Simulation summary

| formula | space group | system | method | substitution energy [eV] |
|---|---|---|---|---|
| B2SbAs | P-4m2 | Sn_{Sb}, substitution level 1/8 | PET-OMAD-S (machine-learned potential) | 0.6 |
| barium zirconate | I4/mcm | La_{Zr}, substitution level 1/6 | PBE | 3.8 |